At the GGA-PBEsol level, the band of the Ga-O stretch of OH bonded to Ga (one mode per cell) at the reacting site after the step Ga-O-H* + HfCl4 → Ga-O-HfCl3* + HCl (earlier: GaMe3 binds at O-H and loses Me as CH4, then H2O replaces the grafted group's Me with OH, releasing CH4 (twice)) on α-cristobalite SiO₂(101) slab bearing 4.9 single silanols (≡Si-OH) per square nanometer of surface (slab model with a cell area of 1.6 nm²) (remark: another conformer than in r2SCAN+rVV10; the product may have lower forms) shows a bond length averaged over the stretching bonds of 1.798 Å. At the r²SCAN+rVV10 level, the band of the antisymmetric Al-O stretch of OH bonded to two Al (mixed with the bend of OH bonded to two Al; one mode per cell) at the reacting site before the step O-H* + (O)2HfCl2* → (O)3HfCl* + HCl (earlier: HfCl4 binds at O-H and loses Cl as HCl, then the grafted group loses Cl as HCl to another O-H) on hydroxylated α-Al₂O₃(0001) slab bearing 15.3 bridging OH per square nanometer of surface (slab model with a cell area of 1.4 nm²) shows a bond length averaged over the stretching bonds of 1.835 Å and a longitudinal Cartesian force constant between the bonded atoms of 9.3 eV/Å². According to r²SCAN+rVV10, the band of the C-C stretch of CH3 bonded to C (mixed with the rock of CH3 bonded to C; the higher in wavenumber of 2 such; one mode per cell) at the reacting site before the step O-AlMe(OiPr)* + H2O → O-Al(OH)(OiPr)* + CH4 (earlier: AlMe2(OiPr) monomer binds at O-H and loses Me as CH4) on amorphous InGaZnO4 with 6.9 OH per nm² (1.2 nm² cell) (remark: one small patch, and a learned potential made the glass) has a bond length averaged over the stretching bonds of 1.516 Å, a longitudinal Cartesian force constant between the bonded atoms of 18.8 eV/Å² and a proportion of the band due to the named motion of 58 %. According to GGA-PBEsol, the band of the Si-N stretch of NH2 bonded to Si (4 modes per cell) on (NH₂ + H)/Si(100)-(2×1) with one pair on every dimer and all pairs oriented alike along the row (slab model with a cell area of 1.2 nm²) has a bond length averaged over the stretching bonds of 1.751 Å. According to rev-vdW-DF2, the band of the O-H stretch of weakly hydrogen-bonded OH bonded to Si (2 modes per cell) at the reacting site after the step O-H* + SiMe3(NMe2) → O-SiMe3* + HNMe2 on Si₀.₅Ge₀.₅(100), dimers OH-terminated on Si and H-terminated on Ge, alternating sides along the row (slab model with a cell area of 1.2 nm²) (remark: one random arrangement of the alloy; the product may have lower forms) has a bond length averaged over the stretching bonds of 0.974 Å. At the r²SCAN+rVV10 level, the band of the Si-H stretch of SiH bonded to two Cl and Ge (one mode per cell) at the reacting site after the step SiH2Cl2(g) → SiHCl2* + H* (at the two atoms of one dimer (bare Ge and bare Ge)) on clean Ge(001)-2×1 (2.6 nm² cell) (remark: the product may have lower forms) shows a bond length averaged over the stretching bonds of 1.481 Å and a longitudinal Cartesian force constant between the bonded atoms of 17.0 eV/Å². At the r²SCAN+rVV10 level, the band of the O-H stretch of OH bonded to two Hf (one mode per cell) at the reacting site after the step O-H* + MoO2Cl2 → O-MoO2Cl* + HCl on hydroxylated monoclinic HfO₂(001) slab carrying 7.6 bridging OH groups per square nanometer (slab model with a cell area of 1.1 nm²) (remark: the product may have lower forms) shows a bond length averaged over the stretching bonds of 0.960 Å and a longitudinal Cartesian force constant between the bonded atoms of 50.6 eV/Å². According to GGA-PBEsol, the band of the antisymmetric Al-N stretch of N bonded to three Al and Hf (mixed with the Hf-N stretch of N bonded to three Al and Hf; the highest in wavenumber of 3 such; one mode per cell) at the reacting site after the step Hf(NMe2)4 → Hf(NMe2)3* + NMe2* on clean AlN(101̄0) slab (slab model with a cell area of 0.9 nm²) (remark: the product may have lower forms) has a bond length averaged over the stretching bonds of 1.888 Å. At the r²SCAN+rVV10 level, the band of the symmetric N-H stretch of hydrogen-bonded NH2 bonded to Si (mixed with the antisymmetric N-H stretch of weakly hydrogen-bonded NH2 bonded to Si; one mode per cell) at the reacting site before the step N-H* + SiMe3(NMe2) → N-SiMe3* + HNMe2 on NH₂/NH-terminated amorphous Si₃N₄ (4.3 NH₂/nm², 4.3 NH/nm²) (slab model with a cell area of 1.2 nm²) (remark: one small patch, and a learned potential made the glass) shows a bond length averaged over the stretching bonds of 1.008 Å, a longitudinal Cartesian force constant between the bonded atoms of 42.7 eV/Å², a proportion of the band due to the named motion of 50 % and a d(H···N) of 2.13 Å. At the r²SCAN+rVV10 level, the band of the antisymmetric N-C stretch of CH3 bonded to N (mixed with the rock of CH3 bonded to N; the lower in wavenumber of 2 such; one mode per cell) at the reacting site after the step Hf(NMe2)4 → Hf(NMe2)3* + NMe2* on clean Ru(0001) (slab model with a cell area of 1.0 nm²) (remark: the product may have lower forms) shows a bond length averaged over the stretching bonds of 1.464 Å, a longitudinal Cartesian force constant between the bonded atoms of 18.2 eV/Å² and a proportion of the band due to the named motion of 47 %. According to rev-vdW-DF2, the band of the antisymmetric N-C stretch of CH3 bonded to N (mixed with the rock of CH3 bonded to N; the lower in wavenumber of 2 such; one mode per cell) at the reacting site before the step SiMe3* → SiMe2* + Me* (earlier: SiMe3(NMe2) dissociates at its bond to NMe2) on bare Ir(111) (1.0 nm² cell) has a bond length averaged over the stretching bonds of 1.476 Å. According to r²SCAN+rVV10, the band of the Ga-Cl stretch of Cl bonded to Ga (3 modes per cell) on GaN(0001), with three Cl for every four top Ga atoms (1.0 nm² cell) (remark: the slab has an unscreened polarization field) has a bond length averaged over the stretching bonds of 2.173 Å and a longitudinal Cartesian force constant between the bonded atoms of 10.9 eV/Å². At the rev-vdW-DF2 level, the band of the antisymmetric N-C stretch of CH3 bonded to N (mixed with the rock of CH3 bonded to N; one mode per cell) at the reacting site before the step NMe2* → MeN=CH2* + H* (earlier: NMe2 is adsorbed alone) on clean Mo(110) (slab model with a cell area of 1.1 nm²) shows a bond length averaged over the stretching bonds of 1.474 Å. At the r²SCAN+rVV10 level, the band of the C-O stretch of CO bonded to three Cu (one mode per cell) at the reacting site after the step Mo(CO)6 → Mo(CO)5* + CO* on clean Cu(111) (slab model with a cell area of 0.9 nm²) (remark: the product may have lower forms) shows a bond length averaged over the stretching bonds of 1.165 Å and a longitudinal Cartesian force constant between the bonded atoms of 87.7 eV/Å². According to r²SCAN+rVV10, the band of the Hf-O stretch of O bonded to Hf and three Zr (mixed with the Zr-O stretch of O bonded to Hf and three Zr; Hf-O stretch of OH bonded to Hf and two Zr; one mode per cell) at the reacting site after the step O-HfCl3* + H2O → O-HfCl2(OH)* + HCl (earlier: HfCl4 binds at O-H and loses Cl as HCl) on hydroxylated monoclinic ZrO2(-111), with 4.5 bridging OH per nm² (1.3 nm² cell) (remark: the product may have lower forms) has a bond length averaged over the stretching bonds of 2.144 Å and a longitudinal Cartesian force constant between the bonded atoms of 4.0 eV/Å². According to rev-vdW-DF2, the band of the Hf-Cl stretch of Cl bonded to Hf (one mode per cell) at the reacting site after the step O-H* + HfCl4 → O-HfCl3* + HCl on hydroxylated (0001) surface of wurtzite ZnO with 5.6 bridging OH groups per nm² (slab model with a cell area of 1.1 nm²) (remark: the slab has an unscreened polarization field; the product may have lower forms) has a bond length averaged over the stretching bonds of 2.362 Å. According to r²SCAN+rVV10, the band of the C-C stretch of CH3 bonded to C (mixed with the rock of CH3 bonded to C; skeletal bend at S bonded to C and three W; one mode per cell) at the reacting site after the step EtSH → SEt* + H* (EtSH dissociates at a bond to H) on clean W(110) (slab model with a cell area of 1.1 nm²) (remark: the product may have lower forms) has a bond length averaged over the stretching bonds of 1.510 Å, a longitudinal Cartesian force constant between the bonded atoms of 19.2 eV/Å² and a proportion of the band due to the named motion of 61 %. At the rev-vdW-DF2 level, the band of the O-H stretch of OH bonded to three La (3 modes per cell) at the reacting site after the step O-H* + MoO2Cl2 → O-MoO2Cl* + HCl on hydroxylated hexagonal La2O3(0001), with 10.0 OH per nm² (1.2 nm² cell) (remark: one of several forms of this termination; the product may have lower forms) shows a bond length averaged over the stretching bonds of 0.973 Å. According to GGA-PBEsol, the band of the Ti-O stretch of OH bonded to Ti (mixed with the bend of OH bonded to Ti; torsion of OH bonded to Ti; the higher in wavenumber of 2 such; 4 modes per cell) on anatase (001) surface of TiO₂, hydroxylated with 4.7 terminal OH per nm² (slab model with a cell area of 1.3 nm²) (remark: the real surface's full reconstruction is left out) has a bond length averaged over the stretching bonds of 1.772 Å. According to r²SCAN+rVV10, the band of the antisymmetric Ru-Al stretch of Al bonded to eight Al and Ru (mixed with the motion of the slab's own bonds; one mode per cell) at the reacting site after the step RuCp2 → Ru(C5H5)* + C5H5* on clean Al(111) (slab model with a cell area of 1.1 nm²) (remark: the product may have lower forms) has a bond length averaged over the stretching bonds of 2.368 Å and a longitudinal Cartesian force constant between the bonded atoms of 7.4 eV/Å².